Calculated properties

| formula | symmetry | method | remark | result |
|---|---|---|---|---|
| BaAu6Ge | R-3m | r2SCAN meta-GGA | metallic, and in good metals electrons carry most of the heat | bulk over shear modulus 5.72; longitudinal sound speed 2.90 km/s; transverse sound speed 1.09 km/s; mean sound speed 1.24 km/s; Debye temperature 130 K; minimum lattice thermal conductivity 0.35 W/(m K) |
| cubic PaHoBa₂O₆ | Fm-3m | r2SCAN meta-GGA | 4f levels left out | computed band gap 3.88 eV |
| orthorhombic Y₃SrSe₄ | Cmmm | r2SCAN+rVV10 | - | states at the Fermi level 0.43 per eV per atom |
| cubic MnSrRb₂Br₆ | Fm-3m | HSE06 hybrid DFT | - | sizes of the largest moments within atomic spheres (Mn) 4.54 μB |
| rhombohedral ZnAuPdBa | R3m | r2SCAN meta-GGA | - | states at the Fermi level 0.30 per eV per atom |
| orthorhombic PuAcPO₂ | Cmcm | r2SCAN meta-GGA | - | mean Bader charge (Ac) 2.21 e; mean Bader charge (Pu) 1.93 e; mean Bader charge (P) -1.54 e; mean Bader charge (O) -1.30 e |
| YSb3Te6 | P21/m | r2SCAN+rVV10 shifted to the HSE06 gap | - | computed onset above band gap 0.21 eV; onset of direct absorption at 10 per μm 1.24 eV; direct absorption at 589 nm 42 per μm; efficiency of an ideal solar cell 0.5 μm thick by direct absorption 19.4 % |
| EuI3 | Cmcm | r2SCAN+rVV10 | - | nearest neighbours (Eu–I) 3.15 Å |
| ZrAgSn2 | P4/nmm | r2SCAN meta-GGA | - | electrons per atom (filled shells, Zr 4d) 3.2; band centre from the Fermi level (filled shells, Zr 4d) -1.85 eV; electrons per atom (filled shells, Ag 4d) 9.8; band centre from the Fermi level (filled shells, Ag 4d) -5.04 eV; electrons per atom (filled shells, Sn 5s) 1.4; band centre from the Fermi level (filled shells, Sn 5s) -7.50 eV |
| triclinic W₂CuSmO₈ | P-1 | r2SCAN meta-GGA | - | electrons per atom (filled shells, O 2p) 4.8; band centre from the valence band top (filled shells, O 2p) -4.83 eV |
| orthorhombic Zn₃Ag₂Mg₃ | Pmmm | r2SCAN meta-GGA | - | nearest neighbours (Zn–Zn) 2.72 Å; nearest neighbours (Mg–Zn) 2.74 Å; nearest neighbours (Mg–Ag) 2.76 Å |
| SrZrIr2Al | I-4m2 | r2SCAN meta-GGA | - | mean Bader basin volume (Sr) 17.9 Å³; mean Bader basin volume (Zr) 14.8 Å³; mean Bader basin volume (Ir) 31.8 Å³; mean Bader basin volume (Al) 8.6 Å³ |
| cubic CoMn | Pm-3m | r2SCAN meta-GGA | metallic, and in good metals electrons carry most of the heat | bulk over shear modulus 1.73; longitudinal sound speed 6.65 km/s; transverse sound speed 3.80 km/s; mean sound speed 4.22 km/s; Debye temperature 558 K; minimum lattice thermal conductivity 1.6 W/(m K) |
| tetragonal PdNi₉Sb₂ | P4/mmm | r2SCAN meta-GGA | - | mean Bader basin volume (Ni) 11.2 Å³; mean Bader basin volume (Pd) 14.8 Å³; mean Bader basin volume (Sb) 16.1 Å³ |
| Ca2PdGa12 | P4/mmm | r2SCAN meta-GGA | - | colour CIELAB (L*) 83; colour CIELAB (a*) -1; colour CIELAB (b*) -1; colour CIELAB (C*) 2 |
| tetragonal PdSr₄ | I4/mmm | r2SCAN+rVV10 | - | resistivity times mean free path along worst axis 41.8 ×10⁻¹⁶ Ω m² |